formula & space group & method & calculated E$_{g}$ [eV] \\
\hline
KLi2AsS4 & I-42m & HSE06 & 2.96 \\
Co$_{2}$NaRb$_{3}$Br$_{8}$ & #164 & HSE06 & 4.12 \\
FeCuI$_{2}$Cl$_{2}$ & #1 & HSE06 & 1.82 \\
InSnSe & I4/mmm & HSE06 & 0.00 \\
AlLiNa$_{2}$H$_{6}$ & #148 & HSE06 & 4.04 \\
rubidium tetrathiotungstate (Rb$_{2}$WS$_{4}$) & #62 & HSE06 & 2.76 \\
Nb$_{3}$MnCa$_{3}$N$_{8}$ & #166 & HSE06 & 0.00 \\
K$_{3}$BN$_{2}$ & #167 & r²SCAN & 2.27 \\
PtCo$_{2}$ & #139 & HSE06 & 0.00 \\
Cr$_{4}$La$_{3}$SrO$_{12}$ & #8 & r²SCAN+U & 0.00 \\
CdK$_{4}$Br$_{6}$ & #167 & HSE06 & 4.51 \\
Ba$_{3}$P$_{2}$O$_{2}$S$_{6}$ & #164 & HSE06 & 3.06 \\
CaSn3(P2O7)2 & P21/c & HSE06 & 3.09 \\
Sr2HgP2 & Cmc21 & HSE06 & 1.07 \\
VKCs$_{2}$F$_{6}$ & #166 & HSE06 & 3.68 \\
Cr$_{4}$BiRbO$_{14}$ & #14 & HSE06 & 3.42 \\